Simulation summary

Formula	Space group	Method	Remark	Result
Ga2PtPd	P21	r2SCAN meta-GGA	metallic, and in good metals electrons carry most of the heat	B/G 2.68; vl 4.49 km/s; transverse elastic wave velocity vt 2.24 km/s; mean sound speed 2.52 km/s; ΘD 305 K; minimum lattice thermal conductivity κ_min 0.83 W m-1 K-1
NaMnSi2O6	C2/c	r²SCAN+U shifted to the HSE06 gap	-	photon energy at which the direct absorption coefficient reaches 1 μm⁻¹ 3.26 eV; computed absorption onset relative to the band gap 0.31 eV; photon energy at which the direct absorption coefficient reaches 10 μm⁻¹ 3.81 eV; direct absorption coefficient at 589 nm 0.00 per μm; ideal solar conversion efficiency of a 0.5 micron thick PV cell without phonon-assisted absorption 3.2 %
CaBa2SbO6	R-3	r2SCAN meta-GGA	-	worst-axis ρ0λ 36.9 ×10⁻¹⁶ Ω m²; current spin polarisation P -100 %
Sr2Ag2In	C2/c	r2SCAN meta-GGA	-	ε1 at 633 nm -9.9; imaginary part of the dielectric function at 633 nm 12
UFr2I6	Fm-3m	r²SCAN+U	-	electron density-of-states effective mass 7.8 m0; CB effective density of states at room temperature 5.5e+20 per cm³; energy of the next same-spin conduction band above the lowest conduction band 0.00 eV; effective hole mass 4.0 m0; density of states effective mass of holes 4.5 m0; Nv at room temperature 2.4e+20 per cm³
ZnPtIrSc	Pmmm	r2SCAN meta-GGA	-	E_form -0.90 eV per atom
IrTiSr2O6	Fm-3m	r2SCAN meta-GGA	-	mean Bader charge on strontium atoms 1.64 e; mean Bader charge on titanium atoms 2.29 e; mean Bader charge on iridium atoms 1.82 e; mean Bader charge on oxygen atoms -1.23 e
NdLi3Sb2	P-3m1	r2SCAN meta-GGA	-	abs. cross section per particle volume (small sphere in water, 400–700 nm) 12 μm²/μm³; abs. cross section per particle volume (small sphere in water, 700–1350 nm) 2.7 μm²/μm³
GaIr2Mg3Y3	P-62m	r2SCAN meta-GGA	-	mean Bader charge on yttrium atoms 1.61 e; mean Bader charge on magnesium atoms 1.44 e; mean Bader charge on iridium atoms -3.07 e; mean Bader charge on gallium atoms -3.00 e
VZr2Se4	C2/m	r2SCAN meta-GGA	-	V/N 21.7 Å3/atom
Pd2Ni2Ti2HfAs4	Pm	r2SCAN meta-GGA	-	Vzz at the Hf nucleus 10.9 ×10²¹ V/m²; Hf quadrupolar asymmetry parameter ηQ 0.62; modulus of the hafnium nuclear quadrupole coupling e²Qq/h 890 MHz; highest Hf NQR frequency 183 MHz
Zr3Pd2Zn	P4mm	r2SCAN meta-GGA	-	second-order elastic constant C11 179 GPa; second-order elastic constant C12 96.0 GPa; second-order elastic constant C13 115 GPa; second-order elastic constant C33 162 GPa; second-order elastic constant C44 57.0 GPa; second-order elastic constant C66 58.7 GPa